- gaseous GeCpMe3, name: (cyclopentadienyl)trimethylgermane: G0W0@ωB97X-D3(BJ)//ωB97X-D3(BJ) binding energy of occupied level 1 (counted from the highest, with levels of like energy grouped) 8.2 eV, binding energy of occupied level 2 (counted from the highest, with levels of like energy grouped) 9.3 eV, binding energy of occupied level 3 (counted from the highest, with levels of like energy grouped) 10.6 eV, binding energy of occupied level 4 (counted from the highest, with levels of like energy grouped) 11.8 eV, binding energy of occupied level 5 (counted from the highest, with levels of like energy grouped) 12.7 eV, binding energy of occupied level 6 (counted from the highest, with levels of like energy grouped) 13.5 eV
- gaseous ZrBr4, name: zirconium tetrabromide: G0W0@ωB97X-D3(BJ)//ωB97X-D3(BJ) (remark: not checked against measurements) binding energy of occupied level 1 (counted from the highest, with levels of like energy grouped) 11.0 eV, binding energy of occupied level 2 (counted from the highest, with levels of like energy grouped) 11.7 eV, binding energy of occupied level 3 (counted from the highest, with levels of like energy grouped) 12.1 eV, binding energy of occupied level 4 (counted from the highest, with levels of like energy grouped) 12.5 eV, binding energy of occupied level 5 (counted from the highest, with levels of like energy grouped) 12.9 eV, binding energy of occupied level 6 (counted from the highest, with levels of like energy grouped) 23.9 eV
- gaseous AlH2(NHtBu), name: (tert-butylamido)dihydridoaluminium: G0W0@ωB97X-D3(BJ)//ωB97X-D3(BJ) binding energy of occupied level 1 (counted from the highest, with levels of like energy grouped) 9.2 eV
- gaseous ScF, name: scandium monofluoride: G0W0@ωB97X-D3(BJ)//ωB97X-D3(BJ) (remark: not checked against measurements; spin-contaminated) binding energy of occupied level 1 (counted from the highest, with levels of like energy grouped) 6.7 eV, binding energy of occupied level 2 (counted from the highest, with levels of like energy grouped) 14.2 eV, binding energy of occupied level 3 (counted from the highest, with levels of like energy grouped) 14.6 eV, binding energy of occupied level 4 (counted from the highest, with levels of like energy grouped) 34.4 eV, binding energy of occupied level 5 (counted from the highest, with levels of like energy grouped) 39.9 eV
- gaseous CHI2, name: diiodomethyl radical: G0W0@ωB97X-D3(BJ)//ωB97X-D3(BJ) (remark: not checked against measurements) binding energy of occupied level 1 (counted from the highest, with levels of like energy grouped) 8.1 eV, binding energy of occupied level 2 (counted from the highest, with levels of like energy grouped) 9.8 eV, binding energy of occupied level 3 (counted from the highest, with levels of like energy grouped) 10.3 eV, binding energy of occupied level 4 (counted from the highest, with levels of like energy grouped) 11.2 eV, binding energy of occupied level 5 (counted from the highest, with levels of like energy grouped) 12.3 eV, binding energy of occupied level 6 (counted from the highest, with levels of like energy grouped) 13.0 eV
- gaseous BF3(OMe2), name: (dimethyl ether)trifluoroboron: G0W0@ωB97X-D3(BJ)//ωB97X-D3(BJ) binding energy of occupied level 1 (counted from the highest, with levels of like energy grouped) 12.6 eV, binding energy of occupied level 2 (counted from the highest, with levels of like energy grouped) 14.0 eV, binding energy of occupied level 3 (counted from the highest, with levels of like energy grouped) 14.4 eV, binding energy of occupied level 4 (counted from the highest, with levels of like energy grouped) 15.2 eV, binding energy of occupied level 5 (counted from the highest, with levels of like energy grouped) 15.3 eV, binding energy of occupied level 6 (counted from the highest, with levels of like energy grouped) 15.7 eV
- gaseous GaH2, name: gallium dihydride: G0W0@ωB97X-D3(BJ)//ωB97X-D3(BJ) (remark: not checked against measurements) binding energy of occupied level 1 (counted from the highest, with levels of like energy grouped) 8.0 eV, binding energy of occupied level 2 (counted from the highest, with levels of like energy grouped) 11.0 eV, binding energy of occupied level 3 (counted from the highest, with levels of like energy grouped) 11.6 eV, binding energy of occupied level 4 (counted from the highest, with levels of like energy grouped) 14.6 eV, binding energy of occupied level 5 (counted from the highest, with levels of like energy grouped) 15.4 eV, binding energy of occupied level 6 (counted from the highest, with levels of like energy grouped) 26.7 eV
- gaseous Ge(SMe)4, name: tetrakis(methanethiolato)germane: G0W0@ωB97X-D3(BJ)//ωB97X-D3(BJ) binding energy of occupied level 1 (counted from the highest, with levels of like energy grouped) 9.0 eV, binding energy of occupied level 2 (counted from the highest, with levels of like energy grouped) 9.2 eV, binding energy of occupied level 3 (counted from the highest, with levels of like energy grouped) 10.3 eV, binding energy of occupied level 4 (counted from the highest, with levels of like energy grouped) 11.0 eV, binding energy of occupied level 5 (counted from the highest, with levels of like energy grouped) 12.4 eV, binding energy of occupied level 6 (counted from the highest, with levels of like energy grouped) 12.4 eV
- gaseous OsMe4, name: tetramethylosmium: G0W0@ωB97X-D3(BJ)//ωB97X-D3(BJ) (remark: not checked against measurements) binding energy of occupied level 1 (counted from the highest, with levels of like energy grouped) 7.2 eV, binding energy of occupied level 2 (counted from the highest, with levels of like energy grouped) 10.8 eV, binding energy of occupied level 3 (counted from the highest, with levels of like energy grouped) 11.5 eV, binding energy of occupied level 4 (counted from the highest, with levels of like energy grouped) 13.5 eV, binding energy of occupied level 5 (counted from the highest, with levels of like energy grouped) 14.1 eV, binding energy of occupied level 6 (counted from the highest, with levels of like energy grouped) 21.7 eV
- gaseous SiMe3(OH), name: hydroxytrimethylsilane: G0W0@ωB97X-D3(BJ)//ωB97X-D3(BJ) binding energy of occupied level 1 (counted from the highest, with levels of like energy grouped) 10.6 eV, binding energy of occupied level 2 (counted from the highest, with levels of like energy grouped) 10.9 eV, binding energy of occupied level 3 (counted from the highest, with levels of like energy grouped) 12.6 eV, binding energy of occupied level 4 (counted from the highest, with levels of like energy grouped) 13.7 eV, binding energy of occupied level 5 (counted from the highest, with levels of like energy grouped) 14.0 eV, binding energy of occupied level 6 (counted from the highest, with levels of like energy grouped) 14.4 eV
- gaseous MoHCl3, name: trichlorohydridomolybdenum: G0W0@ωB97X-D3(BJ)//ωB97X-D3(BJ) (remark: not checked against measurements) binding energy of occupied level 1 (counted from the highest, with levels of like energy grouped) 9.3 eV, binding energy of occupied level 2 (counted from the highest, with levels of like energy grouped) 12.1 eV, binding energy of occupied level 3 (counted from the highest, with levels of like energy grouped) 12.4 eV, binding energy of occupied level 4 (counted from the highest, with levels of like energy grouped) 12.4 eV, binding energy of occupied level 5 (counted from the highest, with levels of like energy grouped) 12.7 eV, binding energy of occupied level 6 (counted from the highest, with levels of like energy grouped) 12.8 eV
- gaseous FNO, name: nitrosyl fluoride: G0W0@ωB97X-D3(BJ)//ωB97X-D3(BJ) binding energy of occupied level 1 (counted from the highest, with levels of like energy grouped) 13.0 eV, binding energy of occupied level 2 (counted from the highest, with levels of like energy grouped) 14.9 eV, binding energy of occupied level 3 (counted from the highest, with levels of like energy grouped) 19.0 eV, binding energy of occupied level 4 (counted from the highest, with levels of like energy grouped) 19.4 eV
- gaseous SbBr, name: antimony monobromide: G0W0@ωB97X-D3(BJ)//ωB97X-D3(BJ) (remark: not checked against measurements) binding energy of occupied level 1 (counted from the highest, with levels of like energy grouped) 8.6 eV, binding energy of occupied level 2 (counted from the highest, with levels of like energy grouped) 10.9 eV, binding energy of occupied level 3 (counted from the highest, with levels of like energy grouped) 11.4 eV, binding energy of occupied level 4 (counted from the highest, with levels of like energy grouped) 11.9 eV, binding energy of occupied level 5 (counted from the highest, with levels of like energy grouped) 16.0 eV, binding energy of occupied level 6 (counted from the highest, with levels of like energy grouped) 17.6 eV
- gaseous BMe(NH2)2, name: diamino(methyl)borane: G0W0@ωB97X-D3(BJ)//ωB97X-D3(BJ) binding energy of occupied level 1 (counted from the highest, with levels of like energy grouped) 9.4 eV, binding energy of occupied level 2 (counted from the highest, with levels of like energy grouped) 11.2 eV, binding energy of occupied level 3 (counted from the highest, with levels of like energy grouped) 11.8 eV, binding energy of occupied level 4 (counted from the highest, with levels of like energy grouped) 13.4 eV, binding energy of occupied level 5 (counted from the highest, with levels of like energy grouped) 13.9 eV, binding energy of occupied level 6 (counted from the highest, with levels of like energy grouped) 14.8 eV
- gaseous ZnCl(OH), name: chloro(hydroxo)zinc: G0W0@ωB97X-D3(BJ)//ωB97X-D3(BJ) binding energy of occupied level 1 (counted from the highest, with levels of like energy grouped) 11.4 eV
- gaseous HfF4(SMe2), name: (dimethyl sulfide)tetrafluorohafnium: G0W0@ωB97X-D3(BJ)//ωB97X-D3(BJ) (remark: not checked against measurements) binding energy of occupied level 1 (counted from the highest, with levels of like energy grouped) 10.6 eV, binding energy of occupied level 2 (counted from the highest, with levels of like energy grouped) 12.6 eV, binding energy of occupied level 3 (counted from the highest, with levels of like energy grouped) 14.0 eV, binding energy of occupied level 4 (counted from the highest, with levels of like energy grouped) 14.1 eV, binding energy of occupied level 5 (counted from the highest, with levels of like energy grouped) 14.5 eV, binding energy of occupied level 6 (counted from the highest, with levels of like energy grouped) 15.1 eV
- gaseous GaHI2, name: hydridodiiodogallium: G0W0@ωB97X-D3(BJ)//ωB97X-D3(BJ) binding energy of occupied level 1 (counted from the highest, with levels of like energy grouped) 9.8 eV
- gaseous Si(CF3)3, name: tris(trifluoromethyl)silicon: G0W0@ωB97X-D3(BJ)//ωB97X-D3(BJ) (remark: not checked against measurements) binding energy of occupied level 1 (counted from the highest, with levels of like energy grouped) 10.8 eV, binding energy of occupied level 2 (counted from the highest, with levels of like energy grouped) 13.0 eV, binding energy of occupied level 3 (counted from the highest, with levels of like energy grouped) 15.8 eV, binding energy of occupied level 4 (counted from the highest, with levels of like energy grouped) 15.8 eV, binding energy of occupied level 5 (counted from the highest, with levels of like energy grouped) 16.3 eV, binding energy of occupied level 6 (counted from the highest, with levels of like energy grouped) 16.4 eV
- gaseous SbCl2(NMe2), name: dichloro(dimethylamido)antimony: G0W0@ωB97X-D3(BJ)//ωB97X-D3(BJ) binding energy of occupied level 1 (counted from the highest, with levels of like energy grouped) 9.2 eV
- gaseous tBuBr, name: tert-butyl bromide: G0W0@ωB97X-D3(BJ)//ωB97X-D3(BJ) binding energy of occupied level 1 (counted from the highest, with levels of like energy grouped) 10.1 eV, binding energy of occupied level 2 (counted from the highest, with levels of like energy grouped) 11.7 eV, binding energy of occupied level 3 (counted from the highest, with levels of like energy grouped) 12.6 eV, binding energy of occupied level 4 (counted from the highest, with levels of like energy grouped) 13.6 eV, binding energy of occupied level 5 (counted from the highest, with levels of like energy grouped) 14.3 eV, binding energy of occupied level 6 (counted from the highest, with levels of like energy grouped) 15.6 eV
- gaseous ScOF, name: fluorooxoscandium: G0W0@ωB97X-D3(BJ)//ωB97X-D3(BJ) (remark: not checked against measurements) binding energy of occupied level 1 (counted from the highest, with levels of like energy grouped) 10.1 eV, binding energy of occupied level 2 (counted from the highest, with levels of like energy grouped) 10.4 eV, binding energy of occupied level 3 (counted from the highest, with levels of like energy grouped) 13.3 eV, binding energy of occupied level 4 (counted from the highest, with levels of like energy grouped) 13.7 eV, binding energy of occupied level 5 (counted from the highest, with levels of like energy grouped) 25.3 eV, binding energy of occupied level 6 (counted from the highest, with levels of like energy grouped) 33.8 eV
- gaseous SnEtCl2, name: dichloro(ethyl)tin: G0W0@ωB97X-D3(BJ)//ωB97X-D3(BJ) (remark: not checked against measurements) binding energy of occupied level 1 (counted from the highest, with levels of like energy grouped) 8.8 eV, binding energy of occupied level 2 (counted from the highest, with levels of like energy grouped) 10.6 eV, binding energy of occupied level 3 (counted from the highest, with levels of like energy grouped) 11.2 eV, binding energy of occupied level 4 (counted from the highest, with levels of like energy grouped) 11.5 eV, binding energy of occupied level 5 (counted from the highest, with levels of like energy grouped) 11.8 eV, binding energy of occupied level 6 (counted from the highest, with levels of like energy grouped) 12.1 eV
- gaseous InCl2(NMe3), name: dichloro(trimethylamine)indium: G0W0@ωB97X-D3(BJ)//ωB97X-D3(BJ) (remark: not checked against measurements) binding energy of occupied level 1 (counted from the highest, with levels of like energy grouped) 7.9 eV, binding energy of occupied level 2 (counted from the highest, with levels of like energy grouped) 10.7 eV, binding energy of occupied level 3 (counted from the highest, with levels of like energy grouped) 10.7 eV, binding energy of occupied level 4 (counted from the highest, with levels of like energy grouped) 11.0 eV, binding energy of occupied level 5 (counted from the highest, with levels of like energy grouped) 11.2 eV, binding energy of occupied level 6 (counted from the highest, with levels of like energy grouped) 11.3 eV
- gaseous [InI3]2, name: indium triiodide dimer: G0W0@ωB97X-D3(BJ)//ωB97X-D3(BJ) binding energy of occupied level 1 (counted from the highest, with levels of like energy grouped) 9.5 eV